First-principles data

Formula & System & Theory & Remark & Result \\
\hline
freestanding (111)-oriented Hf$_{0.5}$Zr$_{0.5}$O$_{2}$ thin film 5 cation layers thick, cut from the ferroelectric orthorhombic Pca2_1 phase & polar axis c, Hf and Zr in alternate planes, with 4 × (O replaced by NH) on each face per 45 Å² cell & one-shot HSE06 on r2SCAN+rVV10 orbitals and geometries & this method missed its lab check; sensitive to the arrangement of H; the k-mesh can miss a band edge & IP (bulk VBM, P⁺ surface) 5.52 eV; ionisation potential from the bulk valence band maximum at the negatively polarised face 7.24 eV \\
freestanding (111)-oriented HfO$_{2}$ thin film 3 cation layers thick, cut from the ferroelectric orthorhombic Pca2_1 phase & polar axis c, with 4 H2O taken up on each face and 1 × (H⁺ taken off on the positive face and H⁺ added on the negative face) per 45 Å² cell & r2SCAN+rVV10 & the same calculation in HSE06 missed its lab check; some molecules are loosely bound and turn easily; sensitive to the arrangement of H; the k-mesh can miss a band edge & IP (bulk VBM, P⁺ surface) 6.19 eV; ionisation potential from the bulk valence band maximum at the negatively polarised face 5.32 eV \\
freestanding anatase-phase (I41/amd) TiO$_{2}$ nanosheet with (112) faces and 6 cation layers & with 1 H2O taken up on each face per 29 Å² cell & r2SCAN+rVV10 & the same calculation in HSE06 missed its lab check; sensitive to the arrangement of H; the k-mesh can miss a band edge & mean bulk-based ionization potential (IP) of the top and bottom surfaces 7.34 eV \\
slab model of the antipolar orthorhombic Pbca ZrO$_{2}$ (100) surface (free-standing, 5 cation layers) & indexed on a 10.1 × 5.3 × 5.1 Å cell, bare & one-shot HSE06 on r2SCAN+rVV10 orbitals and geometries & this method missed its lab check; it may have no barrier to the lower form; only metastable; the k-mesh can miss a band edge & ionisation energy I from bulk E$_{v}$ at the face with higher E$_{vac}$ 8.51 eV; ionization energy from the bulk VBM at the surface with the lower vacuum level 8.44 eV \\
freestanding ZrO$_{2}$ membrane with (101) faces and 6 cation layers, derived from the tetragonal P42/nmc polymorph & indexed on a 3.6 × 3.6 × 5.2 Å cell, bare, doped with 1 Ti for Zr per 45 Å² cell, dopants in the middle layers & one-shot HSE06 on r2SCAN+rVV10 orbitals and geometries & not checked against measurements; the k-mesh can miss a band edge & ionization potential (IP) at the face with the higher vacuum level 7.88 eV; surface ionization potential on the side where the vacuum level lies lower 7.86 eV; electron affinity (EA) at the higher-vacuum-level face 2.64 eV; depth of the conduction band minimum below the lower of the two surface vacuum levels 2.61 eV; computed E$_{gap}$ (counting any surface states) 5.24 eV \\
freestanding rutile-type GeO$_{2}$ (P42/mnm) nanosheet with (110) faces and a thickness of 4 cation layers & 2×1 cell, with 2 × (O replaced by 2 F) on each face per 36 Å² cell & r2SCAN+rVV10 & not checked against measurements; the k-mesh can miss a band edge & ionization energy averaged over both surfaces 9.75 eV; electron affinity averaged over both surfaces 7.06 eV; computed E$_{gap}$ (counting any surface states) 2.69 eV \\